First-principles data

Task: estimate the SCAN+rVV10 result for a Va_Mg⁰ center in LiMgCl2Br [P21/m] (30-atom cell, from the pure elements) (remark: doubtful: it includes the strain energy of another functional's geometry).
Answer: formation energy E_f 7.47 eV

Q: What does GGA-PBEsol give for a Va_Sb⁰ center (site 3 of 3) in In6P2AsSb3 [Pmm2] (24-atom cell, from the pure elements)?
A: The formation energy E_f is 1.81 eV.

Q: What does PET-MAD-S 1.6 (machine-learned potential) give for a Va_Pd⁰ center (11-fold site) in Pd5SnGe [P4/mmm] (28-atom cell, from the pure elements)?
A: The formation energy E_f is 1.39 eV.

Task: estimate the rVV10 result for a neutral S vacancy (site 1 of 7) in Nb2W2S7Te [P1] (24-atom cell, from the pure elements).
Answer: formation energy E_f 2.85 eV

Q: What does r²SCAN give for a Va_Ta⁰ center in TaRuGe [P-6m2] (36-atom cell, from the pure elements)?
A: The formation energy E_f is 2.93 eV.

Q: What does GGA-PBEsol give for a Va_Al⁰ center (site 5 of 5) in Ti3TaCoAl5 [P4mm] (40-atom cell, from the pure elements)?
A: The formation energy E_f is 3.06 eV.

Q: What does r²SCAN give for a Va_Ca⁰ center in CaCd3O4 [P4/mmm] (32-atom cell, from the pure elements)?
A: The formation energy E_f is 9.10 eV.

Task: estimate the MACE-MPA-0 (machine-learned potential) result for an As_i⁰ center in In2AlPAs2 [P1] (24-atom cell, from the pure elements).
Answer: formation energy E_f 2.52 eV

Task: estimate the r²SCAN result for a Va_S⁰ center (site 8 of 8) in ordered Mg0.25Hg0.125Zn0.625S [P3m1] (64-atom cell, from the pure elements).
Answer: formation energy E_f 4.28 eV

Task: estimate the HSE result for a neutral Zn vacancy in HgZnSe2 [Pmn21] (32-atom cell, from the pure elements) (remark: doubtful: it includes the strain energy of another functional's geometry).
Answer: formation energy E_f 3.82 eV

Q: What does DFT-LDA give for a Va_Zr⁰ center in ZrRhNiIn [F-43m] (32-atom cell, from the pure elements) (remark: doubtful: it includes the strain energy of another functional's geometry)?
A: The formation energy E_f is 4.02 eV.

Task: estimate the r²SCAN result for a Va_Au⁰ center in SrAuBi [P63/mmc] (24-atom cell, from the pure elements) (remark: doubtful).
Answer: formation energy E_f 0.53 eV

Q: What does vdW-DF-cx give for a Ni_Pt⁰ center in PtNi5Al6 [P4/mmm] (48-atom cell, from the pure elements) (remark: doubtful: it includes the strain energy of another functional's geometry)?
A: The formation energy E_f is 0.45 eV.

Q: What does r²SCAN give for a Ca_Ta⁰ center (site 2 of 2) in Ca3TaO6 [R-3] (40-atom cell, from the pure elements)?
A: The formation energy E_f is 10.73 eV.

Q: What does r²SCAN give for a H_i⁰ center in lithium hexafluoroplatinate(IV) [P42/mnm] (36-atom cell, from the pure elements) (remark: doubtful)?
A: The formation energy E_f is 0.69 eV.

Task: estimate the r2SCAN+SOC result for a neutral Ta-on-Mo antisite (next to 4 Mo and 4 Ta) in Ta5Mo3 [Pmm2] (32-atom cell, Mo-rich) (remark: doubtful: it includes the strain energy of another functional's geometry).
Answer: formation energy E_f 0.37 eV